LaInBi (space group I41md) | PBE | volume: 33.3 Å³/atom